## unsupported 5-cation-layer (111) slab cleaved from ferroelectric o-Hf0.5Zr0.5O2 (Pca21), bare slab strained biaxially to -1.5%, with c as the polar axis and Hf planes alternating with Zr planes
r2SCAN+rVV10 results
remark: not checked against measurements
parent-crystal energy at the film's strain, referenced to the bulk monoclinic P21/c phase at zero strain: 58.1 meV per cation
vacuum level offset ΔE_vac (positive polar face minus negative polar face): -2.16 eV

## unsupported 8-cation-layer (101) slab cleaved from ferroelectric o-ZrO2 (Pca21), biaxially strained by +1.5%, bare surfaces, polar axis [001]
HSE06 on r2SCAN+rVV10 geometries results
remark: not checked against measurements
parent-crystal energy at the film's strain, referenced to the bulk monoclinic P21/c phase at zero strain: 81.5 meV per cation